Relaxed structures from a DFT study of these cases:
- an N vacancy with added 2 H near the interface of Al2O3 on GaN(0001)
- an N vacancy near the interface of Al2O3 on GaN(0001)

They can include metastable forms and reference structures, such as a clean host or a free molecule. Learned potentials proposed many of the starting structures, and made any amorphous part.

A periodic cell (Al52Ga75H6N74O79, charge +3), relaxed in r2SCAN:
286
Lattice="11.4785 0 0 -0.4415 11.47 0 -0.3313 -0.3754 23.6772" pbc="T T T"
N 7.867 5.508 0.04
N 8.748 2.47 0.117
N 2.535 4.013 0.076
N 10.958 4.799 0.147
N 0.804 10.095 0.054
N 6.549 0.18 0.232
N 0.343 1.699 0.197
N 4.759 6.271 0.186
N 6.969 8.565 0.154
N 3.91 9.365 0.203
N 1.689 7.069 0.263
N 10.046 7.848 0.306
N 9.164 10.912 0.278
Ga 5.172 1.49 0.667
Ga 2.166 2.204 0.697
Ga 7.363 3.751 0.678
Ga 4.321 4.472 0.75
Ga 10.482 3.019 0.778
Ga 1.235 5.25 0.807
Ga 9.577 6.019 0.812
Ga 6.567 6.762 0.778
Ga 3.486 7.575 0.827
Ga 0.347 8.363 0.842
Ga 5.677 9.837 0.826
Ga 2.554 10.633 0.75
Ga 10.974 11.349 0.801
Ga 8.306 0.745 0.852
Ga 8.688 9.107 0.884
N 5.196 1.454 2.659
N 2.119 2.212 2.672
N 10.509 2.987 2.731
N 7.407 3.744 2.68
N 4.318 4.496 2.715
N 6.544 6.798 2.74
N 2.549 10.631 2.717
N 10.959 11.387 2.749
N 8.296 0.707 2.782
N 1.236 5.27 2.753
N 9.618 6.028 2.763
N 3.445 7.569 2.765
N 0.36 8.338 2.781
N 8.73 9.106 2.81
N 5.659 9.866 2.765
Ga 3.444 0.949 3.323
Ga 0.359 1.713 3.347
Ga 5.654 3.224 3.321
Ga 2.559 3.984 3.349
Ga 4.776 6.28 3.346
Ga 6.516 0.196 3.355
Ga 8.735 2.498 3.368
Ga 10.947 4.764 3.384
Ga 7.851 5.511 3.366
Ga 1.682 7.05 3.386
Ga 10.06 7.815 3.384
Ga 6.966 8.58 3.401
Ga 3.882 9.364 3.357
Ga 0.802 10.122 3.393
Ga 9.181 10.896 3.391
N 6.527 0.193 5.312
N 3.438 0.947 5.292
N 0.349 1.712 5.32
N 8.751 2.483 5.338
N 5.661 3.231 5.29
N 2.554 3.987 5.323
N 7.865 5.529 5.331
N 4.774 6.297 5.309
N 1.674 7.044 5.348
N 10.063 7.816 5.346
N 3.883 9.36 5.318
N 10.947 4.766 5.352
N 6.978 8.597 5.353
N 0.787 10.114 5.355
N 9.181 10.889 5.351
Ga 11.382 -0.066 5.947
Ga 8.289 0.697 5.948
Ga 5.201 1.458 5.924
Ga 2.114 2.201 5.939
Ga 7.417 3.751 5.945
Ga 4.337 4.506 5.896
Ga 6.542 6.806 5.939
Ga 3.449 7.571 5.92
Ga 5.65 9.883 5.939
Ga 2.567 10.637 5.925
Ga 10.513 2.987 5.973
Ga 1.232 5.258 5.96
Ga 9.622 6.041 5.982
Ga 0.344 8.316 5.953
Ga 8.752 9.097 5.969
N -0.098 -0.07 7.936
N 8.289 0.692 7.919
N 5.187 1.459 7.885
N 2.102 2.19 7.924
N 7.427 3.758 7.91
N 4.341 4.513 7.852
N 6.55 6.828 7.899
N 3.438 7.572 7.892
N 0.357 8.305 7.935
N 8.774 9.095 7.942
N 5.647 9.899 7.9
N 2.553 10.632 7.889
N 10.528 2.992 7.965
N 1.235 5.245 7.965
N 9.632 6.051 7.964
Ga 0.782 10.117 8.43
Ga 6.512 0.216 8.548
Ga 3.445 0.928 8.529
Ga 8.744 2.473 8.528
Ga 5.653 3.234 8.484
Ga 2.604 3.971 8.453
Ga 7.852 5.547 8.546
Ga 4.782 6.299 8.459
Ga 1.693 7.029 8.482
Ga 6.977 8.627 8.502
Ga 3.888 9.363 8.492
Ga 9.167 10.89 8.541
Ga 0.343 1.693 8.568
Ga 10.934 4.784 8.611
Ga 10.085 7.821 8.624
H 1.455 8.966 10.115
N 5.655 3.233 10.43
N 2.751 3.858 10.437
N 4.771 6.312 10.396
N 6.949 8.68 10.45
N 3.88 9.35 10.443
N 0.987 9.821 10.439
N 6.471 0.27 10.524
N 3.419 0.904 10.504
N 8.757 2.477 10.479
N 7.783 5.556 10.524
O 1.77 7.006 10.471
N 9.163 10.89 10.508
N 0.33 1.649 10.62
N 10.867 4.821 10.627
N 10.058 7.821 10.621
H 2.056 4.553 10.675
Ga 7.401 3.73 11.034
Ga 2.135 2.158 11.121
Ga 4.461 4.558 11.063
Ga 6.483 6.888 11.067
Ga 3.536 7.587 11.077
Ga 8.67 9.135 11.133
Ga 5.622 9.943 11.084
Ga 8.24 0.721 11.184
Ga 5.13 1.536 11.181
Ga 10.459 2.997 11.16
Ga 2.627 10.608 11.158
Ga 11.219 -0.041 11.296
Ga 9.443 6.08 11.316
Ga 0.802 5.702 11.574
Ga -0.038 8.676 11.666
H 8.352 0.617 12.718
O -0.228 10.324 12.75
O 7.27 3.33 12.848
O 6.498 7.399 12.836
O 1.884 2.443 12.941
O 4.786 4.79 12.909
O 3.816 7.534 12.888
O 5.263 10.053 12.89
O 4.628 2.009 12.982
O 8.995 8.944 12.966
O 2.514 10.743 13.012
O 10.34 2.873 13.089
O 8.974 6.151 13.162
O 0.158 7.856 13.34
Al 8.039 7.649 13.703
Al 5.604 3.34 13.767
Al 5.243 8.436 13.828
Al 0.401 2.463 13.923
Al 8.64 2.911 13.928
Al 4.037 6.078 13.886
Al 0.844 6.323 13.935
Al 4.072 10.934 14.005
Al 1.139 11.01 14.199
O 0.15 0.751 14.337
Al 3.063 2.287 14.328
Al 10.436 9.087 14.261
O 2.428 6.059 14.696
O 8.626 1.349 14.821
O -0.287 5.335 14.838
Al 9.361 5.762 14.935
O 6.906 8.622 14.866
O 5.464 0.567 15.027
O 4.157 3.559 15.006
O 4.247 9.468 15.002
O 3.003 0.591 15.068
O 5.016 6.875 15.08
O 6.696 2.99 15.2
O 8.973 4.053 15.168
O 9.554 7.669 15.153
O 9.391 10.282 15.246
Al 10.13 0.526 15.301
O 1.458 2.8 15.321
O 0.576 9.678 15.254
Al 6.989 1.186 15.617
O 7.505 5.968 15.659
Al 7.899 9.638 15.959
Al 6.449 7.319 16.156
Al 7.458 4.246 16.295
Al 2.502 6.545 16.428
O 7.146 11.076 16.525
Al 4.529 0.864 16.59
O 10.634 1.579 16.645
Al -0.101 5.277 16.621
Al 4.314 3.96 16.738
O 0.773 6.788 16.749
Al 4.092 9.211 16.703
O 2.642 8.259 16.752
Al 0.847 2.247 16.887
Al 0.923 8.904 16.873
O 9.744 5.862 16.967
Al 9.52 7.63 17.137
O 7.887 8.296 17.118
O 6.163 1.485 17.242
O 3.773 2.36 17.304
O 5.91 4.512 17.361
O 3.175 5.22 17.369
O 5.306 8.062 17.369
O 10.689 8.924 17.437
O 0.243 3.803 17.509
O 4.011 10.789 17.507
O 8.558 3.805 17.728
Al 9.615 2.433 17.887
Al 7.15 0.36 18.076
O 1.588 1.433 18.245
O 1.522 9.795 18.435
O 8.622 1.122 18.549
Al 9.063 5.333 18.72
O 9.653 7.205 19.017
Al 3.328 2.318 19.06
Al 5.067 7.682 19.089
Al 10.308 9.381 19.123
Al 1.589 -0.065 19.226
Al 5.885 4.638 19.207
O 5.951 10.813 19.282
O -0.595 11.08 19.28
O 10.607 2.251 19.359
Al 0.328 3.558 19.447
O 2.163 3.702 19.401
Al 2.912 5.354 19.391
O 4.632 6.007 19.384
O 1.633 6.651 19.416
O 3.74 8.824 19.425
O 8.712 10.149 19.37
Al 4.144 10.648 19.43
O 10.695 4.987 19.472
O 3.437 0.57 19.627
Al 9.902 0.549 19.66
O 4.835 3.256 19.672
O 7.534 5.184 19.689
Al 1.932 8.45 19.659
Al -0.235 6.696 19.854
O 6.503 8.1 19.941
Al 7.152 9.678 19.873
O 0.096 8.515 20.084
O 1.605 -0.309 21.136
O 6.753 2.092 21.323
O 0.524 3.644 21.326
O 3.038 5.173 21.312
O 9.34 0.675 21.373
O 4.003 10.605 21.359
O 3.4 2.288 21.521
O 5.804 4.783 21.52
O 2.037 8.63 21.477
Al 5.261 2.942 21.565
O 8.971 3.873 21.584
O 10.78 6.34 21.584
O 7.266 9.764 21.639
Al 3.18 0.449 21.695
Al 7.604 5.142 21.659
O 8.023 6.928 21.724
O 4.833 7.64 21.737
O 10.04 9.287 21.756
Al 0.482 9.585 21.797
Al 8.354 2.158 21.915
Al 2.241 3.66 21.863
Al 6.636 8.08 21.898
Al 10.602 4.544 21.956
Al 4.481 5.901 22.009
Al 3.662 8.988 22.032
Al 8.78 10.512 22.134
Al 9.62 7.551 22.162
H 6.256 -0.231 22.889
H -0.014 1.305 22.852
H 1.357 6.721 22.92
N 5.27 2.871 23.64
N 3.101 0.518 23.655

A periodic cell (Al52Ga75H6N74O79, charge +2, net moment 1 μB), relaxed in r2SCAN:
286
Lattice="11.4785 0 0 -0.4415 11.47 0 -0.3313 -0.3754 23.6772" pbc="T T T"
N 7.866 5.519 0.034
N 0.804 10.11 0.049
N 8.744 2.48 0.115
N 2.533 4.023 0.076
N 10.958 4.809 0.148
N 6.544 0.191 0.232
N 0.341 1.711 0.194
N 4.759 6.282 0.177
N 6.966 8.577 0.151
N 3.906 9.376 0.199
N 1.688 7.079 0.258
N 10.046 7.86 0.299
N 9.164 10.923 0.281
Ga 5.167 1.504 0.676
Ga 2.163 2.214 0.706
Ga 7.36 3.762 0.685
Ga 10.479 3.027 0.784
Ga 4.321 4.483 0.754
Ga 1.235 5.261 0.814
Ga 9.575 6.031 0.816
Ga 6.564 6.773 0.782
Ga 3.484 7.585 0.831
Ga 0.347 8.375 0.843
Ga 5.672 9.848 0.831
Ga 2.553 10.646 0.757
Ga 10.973 11.361 0.809
Ga 8.301 0.754 0.857
Ga 8.687 9.116 0.888
N 5.187 1.463 2.663
N 2.112 2.22 2.673
N 10.501 2.99 2.73
N 7.396 3.749 2.681
N 4.31 4.504 2.714
N 6.533 6.803 2.74
N 2.544 10.641 2.716
N 10.953 11.394 2.748
N 8.287 0.712 2.781
N 1.229 5.278 2.752
N 9.609 6.034 2.76
N 3.439 7.575 2.765
N 0.353 8.346 2.776
N 8.722 9.111 2.809
N 5.651 9.872 2.765
Ga 3.434 0.958 3.341
Ga 5.641 3.232 3.339
Ga 6.507 0.203 3.365
Ga 0.354 1.718 3.364
Ga 8.725 2.502 3.378
Ga 2.552 3.991 3.361
Ga 10.939 4.768 3.389
Ga 7.841 5.516 3.374
Ga 4.766 6.284 3.362
Ga 1.673 7.059 3.395
Ga 10.053 7.82 3.392
Ga 6.957 8.586 3.409
Ga 3.874 9.372 3.37
Ga 0.796 10.13 3.399
Ga 9.175 10.902 3.4
N 6.513 0.193 5.317
N 3.423 0.956 5.305
N 0.343 1.711 5.327
N 8.734 2.482 5.339
N 5.64 3.237 5.305
N 2.538 3.994 5.324
N 10.934 4.763 5.345
N 7.848 5.528 5.332
N 4.757 6.294 5.323
N 1.66 7.052 5.35
N 10.051 7.814 5.347
N 3.87 9.366 5.325
N 0.779 10.119 5.347
N 6.961 8.596 5.355
N 9.171 10.889 5.351
Ga 5.188 1.458 5.944
Ga 4.307 4.504 5.935
Ga 3.432 7.577 5.934
Ga 2.547 10.644 5.946
Ga 11.377 -0.07 5.971
Ga 8.278 0.693 5.961
Ga 2.101 2.217 5.975
Ga 10.501 2.981 5.983
Ga 7.401 3.749 5.96
Ga 1.215 5.263 5.971
Ga 9.611 6.032 5.984
Ga 6.527 6.805 5.952
Ga 0.331 8.331 5.964
Ga 8.737 9.098 5.975
Ga 5.636 9.884 5.957
N -0.101 -0.09 7.934
N 8.274 0.676 7.924
N 5.178 1.455 7.901
N 7.401 3.747 7.923
N 4.293 4.511 7.898
N 6.528 6.818 7.909
N 3.416 7.579 7.909
N 0.33 8.317 7.937
N 8.748 9.084 7.939
N 5.631 9.894 7.917
N 2.54 10.642 7.899
N 2.091 2.218 7.957
N 10.509 2.974 7.958
N 1.2 5.265 7.956
N 9.611 6.025 7.956
Ga 3.429 0.94 8.549
Ga 8.729 2.455 8.533
Ga 5.623 3.232 8.505
Ga 4.759 6.3 8.47
Ga 1.656 7.048 8.477
Ga 6.959 8.619 8.524
Ga 3.864 9.377 8.505
Ga 0.791 10.101 8.529
Ga 6.503 0.21 8.577
Ga 0.329 1.673 8.59
Ga 2.538 4.01 8.567
Ga 10.918 4.759 8.626
Ga 7.835 5.536 8.557
Ga 10.055 7.798 8.596
Ga 9.165 10.878 8.555
N 4.739 6.322 10.418
N 3.413 0.926 10.528
N 8.729 2.445 10.481
N 5.613 3.243 10.456
N 2.551 4.018 10.55
N 7.795 5.54 10.537
O 1.676 7.052 10.514
N 6.946 8.653 10.473
N 3.843 9.371 10.467
N 0.822 10.044 10.484
N 9.164 10.862 10.515
N 6.465 0.257 10.561
N 0.317 1.612 10.616
N 10.894 4.745 10.63
N 10.078 7.767 10.595
Ga 7.389 3.717 11.019
Ga 4.352 4.551 11.046
Ga 3.482 7.596 10.992
Ga 2.102 2.203 11.077
Ga 10.462 2.92 11.122
Ga 6.479 6.861 11.07
Ga 8.719 9.095 11.103
Ga 5.612 9.927 11.107
Ga 2.536 10.618 11.138
Ga 8.271 0.673 11.196
Ga 5.117 1.531 11.194
Ga 0.317 8.344 11.236
Ga -0.554 11.222 11.174
Ga 9.524 6.014 11.28
Ga 1.193 5.142 11.397
H 8.348 0.617 12.739
O 4.915 4.808 12.848
O 1.932 2.339 12.942
O 7.339 3.309 12.853
O 6.416 7.342 12.864
O 5.204 9.975 12.91
O -0.316 10.202 12.893
O 3.724 7.449 12.953
O 8.847 8.912 12.956
O 4.648 2.063 13.058
O 10.401 2.822 13.098
O 8.995 6.139 13.137
O 2.467 10.716 13.054
O 0.62 7.66 13.182
H 2.958 7.871 13.374
Al 5.709 3.369 13.705
Al 0.954 5.939 13.731
Al 7.973 7.567 13.697
Al 0.459 2.381 13.901
Al 8.744 2.901 13.879
H 0.859 8.338 13.867
Al 5.262 8.4 13.885
Al 0.962 10.859 14.05
Al 4.049 10.924 14.039
Al 4.096 5.722 14.118
Al 10.201 9.206 14.14
Al 3.135 2.319 14.303
O 0.183 0.71 14.45
O 2.427 6.016 14.739
O -0.265 5.324 14.828
O 8.637 1.398 14.856
Al 9.397 5.768 14.889
O 6.866 8.611 14.891
O 5.599 0.455 15.005
O 4.121 3.868 14.955
O 4.174 9.406 15.002
O 3.213 0.682 15.124
O 8.959 4.062 15.13
O 5.005 6.823 15.121
O 9.587 7.697 15.09
O 6.608 3.022 15.239
O 0.6 9.489 15.16
Al 10.115 0.552 15.349
O 1.495 2.813 15.296
O 9.325 10.318 15.256
Al 7.012 1.213 15.63
O 7.514 5.996 15.579
Al 7.848 9.647 15.983
Al 6.447 7.298 16.184
Al 7.472 4.274 16.26
Al 4.536 0.856 16.516
Al 2.459 6.533 16.458
Al -0.109 5.285 16.609
O 7.199 11.108 16.591
O 10.633 1.602 16.677
Al 4.357 4.027 16.746
Al 4.073 9.207 16.722
O 0.744 6.794 16.829
O 2.634 8.236 16.774
Al 0.862 2.261 16.854
O 9.73 5.878 16.911
Al 0.905 8.849 16.858
Al 9.544 7.648 17.089
O 7.895 8.273 17.102
O 6.158 1.497 17.236
O 3.818 2.415 17.236
O 5.945 4.6 17.367
O 3.186 5.245 17.403
O 5.311 8.077 17.378
O 10.674 8.971 17.406
O 0.26 3.815 17.489
O 4.026 10.797 17.495
O 8.567 3.835 17.706
Al 9.621 2.467 17.906
Al 7.15 0.409 18.106
O 1.63 1.44 18.191
O 1.515 9.8 18.41
O 8.614 1.18 18.596
Al 9.067 5.367 18.7
Al 3.341 2.334 18.988
O 9.667 7.213 18.973
Al 5.069 7.706 19.102
Al 10.315 9.413 19.099
Al 1.604 -0.049 19.196
Al 5.899 4.669 19.228
O 5.955 10.846 19.299
O -0.586 11.111 19.257
O 10.635 2.273 19.363
Al 0.344 3.586 19.437
O 2.174 3.705 19.385
O 10.706 5.008 19.431
Al 2.925 5.361 19.399
O 4.642 6.033 19.403
O 1.647 6.662 19.436
O 3.74 8.849 19.413
O 8.719 10.174 19.363
Al 4.149 10.674 19.419
O 3.447 0.6 19.604
O 4.836 3.277 19.646
Al 1.932 8.467 19.649
Al 9.915 0.576 19.666
O 7.554 5.206 19.69
Al -0.23 6.711 19.834
O 6.511 8.13 19.938
Al 7.159 9.709 19.879
O 0.091 8.53 20.059
O 1.611 -0.29 21.115
O 6.757 2.11 21.31
O 0.535 3.68 21.315
O 3.05 5.174 21.309
O 3.998 10.624 21.349
O 9.353 0.691 21.378
O 3.415 2.303 21.532
O 5.812 4.796 21.5
O 2.034 8.652 21.466
Al 5.259 2.951 21.564
O 8.98 3.885 21.579
O 10.771 6.35 21.562
O 7.277 9.784 21.641
Al 3.181 0.47 21.695
Al 7.614 5.158 21.663
O 8.025 6.948 21.718
O 4.834 7.66 21.726
O 10.049 9.304 21.749
Al 0.486 9.61 21.796
Al 8.354 2.172 21.917
Al 2.249 3.668 21.87
Al 6.64 8.1 21.901
Al 10.608 4.558 21.964
Al 4.488 5.916 22.003
Al 3.658 9.007 22.031
Al 8.79 10.528 22.141
Al 9.625 7.566 22.157
H 6.25 -0.218 22.889
H -0.016 1.316 22.85
H 1.358 6.729 22.915
N 5.271 2.884 23.635
N 3.098 0.53 23.652

A periodic cell (Al52Ga75H6N74O79, charge +1), relaxed in r2SCAN:
286
Lattice="11.4785 0 0 -0.4415 11.47 0 -0.3313 -0.3754 23.6772" pbc="T T T"
N 7.853 5.493 0.035
N 0.787 10.083 0.032
N 8.732 2.449 0.109
N 2.523 4.005 0.069
N 10.944 4.78 0.122
N 6.953 8.55 0.149
N 6.53 0.167 0.228
N 0.328 1.681 0.178
N 4.739 6.263 0.159
N 1.675 7.058 0.248
N 3.895 9.361 0.186
N 10.035 7.83 0.3
N 9.145 10.881 0.291
Ga 5.154 1.48 0.67
Ga 2.148 2.191 0.688
Ga 7.353 3.734 0.677
Ga 4.308 4.469 0.746
Ga 2.537 10.625 0.741
Ga 10.467 2.999 0.762
Ga 1.216 5.239 0.794
Ga 9.566 6 0.803
Ga 6.546 6.747 0.772
Ga 3.472 7.569 0.816
Ga 0.335 8.354 0.833
Ga 5.659 9.823 0.827
Ga 10.958 11.332 0.796
Ga 8.289 0.726 0.853
Ga 8.671 9.078 0.892
N 5.177 1.442 2.657
N 2.102 2.195 2.652
N 10.487 2.962 2.708
N 7.385 3.729 2.672
N 4.303 4.491 2.702
N 1.214 5.255 2.734
N 9.593 6.015 2.747
N 6.516 6.787 2.731
N 3.427 7.559 2.748
N 2.533 10.619 2.703
N 10.943 11.369 2.736
N 8.274 0.687 2.777
N 0.343 8.328 2.764
N 8.709 9.086 2.811
N 5.638 9.85 2.763
Ga 3.424 0.935 3.33
Ga 0.344 1.695 3.343
Ga 5.63 3.215 3.33
Ga 2.546 3.966 3.333
Ga 6.495 0.18 3.367
Ga 8.712 2.48 3.364
Ga 10.918 4.742 3.361
Ga 7.824 5.5 3.363
Ga 4.75 6.273 3.359
Ga 1.663 7.039 3.378
Ga 10.047 7.8 3.385
Ga 6.944 8.564 3.414
Ga 3.86 9.35 3.369
Ga 0.788 10.109 3.395
Ga 9.167 10.879 3.394
N 6.501 0.174 5.317
N 3.417 0.934 5.288
N 0.336 1.691 5.3
N 8.717 2.463 5.319
N 5.629 3.228 5.293
N 2.543 3.964 5.283
N 10.898 4.736 5.307
N 7.824 5.523 5.318
N 4.739 6.293 5.315
N 1.647 7.026 5.323
N 10.051 7.804 5.336
N 3.856 9.343 5.322
N 0.778 10.101 5.34
N 9.17 10.873 5.342
N 6.956 8.582 5.359
Ga 5.175 1.45 5.94
Ga 7.392 3.74 5.947
Ga 4.3 4.505 5.923
Ga 1.198 5.221 5.897
Ga 11.377 -0.086 5.968
Ga 8.273 0.674 5.954
Ga 2.093 2.194 5.952
Ga 10.487 2.951 5.956
Ga 9.59 6.026 5.956
Ga 6.504 6.796 5.969
Ga 3.403 7.559 5.955
Ga 0.337 8.31 5.967
Ga 8.738 9.085 5.98
Ga 5.621 9.862 5.965
Ga 2.545 10.628 5.956
N 1.161 5.152 7.826
N -0.089 -0.093 7.92
N 8.279 0.659 7.908
N 5.169 1.465 7.889
N 2.085 2.189 7.92
N 10.484 2.924 7.921
N 7.399 3.754 7.9
N 4.293 4.536 7.878
N 9.582 6.034 7.917
N 6.497 6.824 7.924
N 3.361 7.57 7.919
N 0.354 8.304 7.926
N 8.768 9.081 7.94
N 5.619 9.872 7.917
N 2.547 10.641 7.9
Ga 6.497 0.204 8.541
Ga 8.704 2.446 8.526
Ga 5.618 3.253 8.492
Ga 2.553 3.967 8.5
Ga 10.851 4.718 8.52
Ga 4.713 6.337 8.534
Ga 1.605 6.928 8.52
Ga 6.978 8.622 8.532
Ga 3.844 9.36 8.55
Ga 0.799 10.104 8.543
Ga 3.419 0.942 8.565
Ga 0.336 1.665 8.607
Ga 7.813 5.546 8.562
Ga 10.088 7.79 8.598
Ga 9.189 10.88 8.568
N 5.609 3.314 10.422
N 6.495 0.289 10.487
N 3.392 1.016 10.525
N 8.715 2.48 10.463
N 2.546 4.07 10.507
N 10.844 4.751 10.533
N 7.785 5.589 10.533
N 4.656 6.44 10.477
N 7.038 8.692 10.475
N 3.879 9.465 10.493
N 0.845 10.104 10.487
N 9.231 10.901 10.523
N 0.338 1.653 10.618
Ga 1.173 5.474 10.586
N 10.227 7.773 10.582
Ga 7.377 3.759 11.043
Ga 4.352 4.624 11.034
Ga 5.155 1.562 11.14
Ga 10.456 2.938 11.102
Ga 6.464 6.927 11.095
Ga 0.685 8.244 11.097
Ga 8.862 9.114 11.101
Ga 5.674 9.965 11.06
Ga 8.286 0.693 11.162
Ga 2.091 2.289 11.175
Ga 2.553 10.708 11.182
Ga 9.543 6.052 11.257
Ga 3.343 7.777 11.269
Ga -0.493 11.27 11.269
H 8.335 0.643 12.696
H 2.066 4.809 12.754
O 4.833 1.868 12.937
O 7.279 3.375 12.865
O 4.776 4.756 12.907
O 1.145 5.09 12.853
O 6.634 7.414 12.873
O 9.156 8.976 12.947
O 5.417 10.072 12.89
O 10.331 2.958 13.044
O 4.029 7.604 12.966
O 1.826 2.55 13.051
O 9.054 6.145 13.132
O -0.193 10.68 13.082
O 2.573 10.883 13.097
Al 5.585 3.266 13.741
Al 8.202 7.696 13.681
O 0.416 7.857 13.65
H 1.23 8.392 13.651
Al 0.391 3.517 13.798
Al 5.399 8.481 13.845
Al 8.667 2.881 13.867
Al 4.235 6.124 13.892
Al 4.207 10.952 13.901
Al 10.549 9.301 14.144
Al 1.581 -0.213 14.306
Al 0.912 6.262 14.365
Al 2.782 2.47 14.578
O -0.387 5.044 14.713
O 2.658 6.081 14.692
O 8.584 1.32 14.751
Al 9.305 5.699 14.904
O 7.015 8.658 14.885
O 4.125 3.554 15.019
O 4.295 9.475 14.976
O 5.461 0.514 15.063
O 0.331 0.915 15.06
O 5.163 6.88 15.137
O 9.628 7.607 15.111
O 6.618 2.98 15.239
O 8.917 3.989 15.175
O 2.941 0.827 15.259
O 0.744 9.805 15.3
O 9.451 10.285 15.278
Al 10.091 0.56 15.358
O 1.302 3.225 15.384
Al 6.969 1.187 15.627
O 7.574 5.947 15.746
Al 7.965 9.676 16.001
Al 6.558 7.349 16.183
Al 7.442 4.207 16.312
O 0.854 6.394 16.305
Al 2.599 6.493 16.426
Al 4.433 0.866 16.539
Al -0.112 4.942 16.532
Al 0.596 1.963 16.643
O 7.212 11.112 16.585
Al 4.355 3.938 16.747
Al 4.093 9.187 16.661
O 10.29 1.462 16.841
O 2.593 8.218 16.807
Al 1.028 9.197 16.907
O 9.862 5.801 16.956
Al 9.637 7.577 17.006
O 8.005 8.29 17.114
O 6.11 1.462 17.247
O 3.778 2.381 17.347
O 5.921 4.512 17.393
O 3.232 5.204 17.419
O 5.346 8.095 17.374
O 10.848 8.809 17.435
O 0.021 3.542 17.546
O 3.939 10.765 17.471
O 8.52 3.826 17.774
Al 7.106 0.384 18.114
O 1.447 1.306 18.053
Al 9.533 2.442 18.064
O 1.573 9.857 18.503
Al 9.08 5.346 18.701
O 8.474 1.178 18.787
O 9.688 7.2 18.99
Al 3.389 2.352 19.078
Al 5.065 7.683 19.082
Al 10.26 9.271 19.106
Al 1.512 -0.019 19.21
Al 5.904 4.657 19.225
O 1.616 6.632 19.332
O 8.667 10.1 19.326
O 5.878 10.782 19.263
O -0.644 10.983 19.301
Al 0.309 3.451 19.411
O 2.143 3.658 19.362
Al 2.908 5.323 19.359
O 4.634 6.013 19.412
O 3.723 8.796 19.42
Al 4.059 10.642 19.373
O 10.564 2.171 19.512
O 10.702 4.942 19.481
O 3.375 0.611 19.606
Al 9.854 0.47 19.686
O 4.854 3.275 19.701
O 7.55 5.21 19.708
Al 1.922 8.432 19.652
Al -0.226 6.655 19.843
O 6.499 8.085 19.942
Al 7.102 9.682 19.868
O 0.098 8.483 20.084
O 1.563 -0.288 21.136
O 6.732 2.067 21.346
O 0.53 3.614 21.316
O 3.016 5.165 21.282
O 3.948 10.61 21.318
O 9.32 0.612 21.415
O 3.399 2.294 21.519
O 5.802 4.784 21.525
O 2.023 8.62 21.466
Al 5.259 2.94 21.59
O 8.955 3.846 21.581
O 10.775 6.315 21.573
O 7.233 9.757 21.634
Al 3.147 0.455 21.68
Al 7.604 5.132 21.662
O 8.017 6.92 21.729
O 4.819 7.644 21.733
O 10.013 9.256 21.739
Al 0.46 9.584 21.77
Al 8.346 2.12 21.902
Al 2.23 3.653 21.863
Al 10.597 4.509 21.921
Al 6.625 8.066 21.894
Al 4.465 5.901 21.978
Al 3.647 8.993 22.014
Al 9.618 7.525 22.159
Al 8.754 10.468 22.156
H -0.029 1.28 22.834
H 6.239 -0.239 22.884
H 1.34 6.714 22.905
N 3.086 0.511 23.64
N 5.256 2.864 23.642
